tetragonal BiIn<sub>2</sub>Te<sub>4</sub> in P4/nnc by r²SCAN and r²SCAN+rVV10 => electronic permittivity 10.5, ionic permittivity 9.21, refractive index 3.23, birefringence 0.108, reflectance below the gap 0.278, electronic polarisability 45.8 Å³ per formula unit
tetragonal Al<sub>2</sub>BiAs in I-42d, holes by HSE06 + spin-orbit coupling => highest power factor over relaxation time (300 K) 5.5 ×10¹⁰ W/(m K² s), highest power factor over relaxation time (600 K) 18 ×10¹⁰ W/(m K² s), highest power factor over relaxation time (900 K) 33 ×10¹⁰ W/(m K² s)
Al5C3N in P63/mmc by DFT (r2SCAN) => mean linear thermal expansion at 300 K 6.5 ppm/K, mean linear thermal expansion from 300 to 1000 K 8.5 ppm/K, fully quasi harmonic thermal expansion at 300 K 6.9 ppm/K, mean Gruneisen parameter at 300 K 1.40, thermal pressure at 300 K 3.4 MPa/K, zero point swelling 0.94 % of volume
AgPtAsS2 in Cmc21, holes by r²SCAN + spin-orbit coupling (remark: The undoped crystal's own electrons and holes change the coefficient by 10 μV/K or more up to 10¹⁸ per cm³ at 300 K, up to 10¹⁹ at 600 K and up to 10²⁰ at 900 K, and the second set's often at heavier doping and lower temperature too. Those values, of which some even have their sign reversed, hang on the gap, and on giving electrons and holes the same relaxation time. r2SCAN usually makes a gap too narrow. HSE06 gives these bands a gap of 0.69 eV) => highest power factor over relaxation time (with a coefficient of at least 100 microvolt per K, 600 K) 12 ×10¹⁰ W/(m K² s)
monoclinic SnTeSe<sub>4</sub> in C2/m by r²SCAN + spin-orbit coupling (remark: The undoped crystal's own electrons and holes change the coefficient by 10 μV/K or more up to 10¹⁸ per cm³ at 300 K, up to 10¹⁹ at 600 K and up to 10²⁰ at 900 K, and the second set's often at heavier doping and lower temperature too. Those values, of which some even have their sign reversed, hang on the gap, and on giving electrons and holes the same relaxation time. r2SCAN usually makes a gap too narrow. HSE06 gives these bands a gap of 0.47 eV) => undoped conductivity over relaxation time (300 K) 0.033 ×10¹⁸ per Ω m s, undoped conductivity over relaxation time (600 K) 0.81 ×10¹⁸ per Ω m s, undoped conductivity over relaxation time (900 K) 3.1 ×10¹⁸ per Ω m s
monoclinic BaAu<sub>2</sub>GeSe<sub>2</sub>S<sub>2</sub> in C2 by r²SCAN+rVV10 and r²SCAN => elastic constant (C46) -3.9 GPa
orthorhombic BaCu<sub>2</sub>O<sub>3</sub> in Cmmm, 300 K by DFT (r2SCAN) => frequency below which heat is carried (50%) 58 cm-1, frequency below which heat is carried (90%) 232 cm-1
I-Cu2MoS4 in I-42m, at 300 K by r²SCAN+rVV10 => median speed (heat carriers along the best direction) 2.1 km/s, median lifetime (heat carriers along the best direction) 14 ps
orthorhombic LaGaOSe<sub>2</sub> in Pca2<sub>1</sub>, holes by r²SCAN + spin-orbit coupling => Seebeck coefficient at 900 K (doping 1e+18 per cm³) 639 μV/K, Seebeck coefficient at 900 K (doping 1e+19 per cm³) 442 μV/K, Seebeck coefficient at 900 K (doping 1e+20 per cm³) 256 μV/K, Seebeck coefficient at 900 K (doping 1e+21 per cm³) 120 μV/K
monoclinic chromium(III) tetraphosphate in P2<sub>1</sub>/c by r²SCAN+U => rms displacement at 298 K (O, a) 0.090 Å, rms displacement at 298 K (O, b) 0.091 Å, rms displacement at 298 K (O, c) 0.094 Å
Sr2GeO4 in Pna21 by DFT (r2SCAN) => powder d 0.08 pm/V, largest d with pump and harmonic polarised alike 0.14 pm/V, Miller ratio 0.007 pm/V
BaRh2(P2O7)2 in P-1 by DFT (r2SCAN) => volume 13.2 Å³ per atom